First-principles data

At the PBEsol level, the calcium vanadium nitride Ca2VN3 [C2/c, #15] (+2.25% biaxial (001) strain at constant perpendicular cell length) shows a lowest optical phonon frequency at Γ (imaginary shown as negative) of 76.61 cm⁻¹, an average electronic part of the relative permittivity of 6.979 and a long-wavelength refractive index n∞ averaged over polarisation directions of 2.642.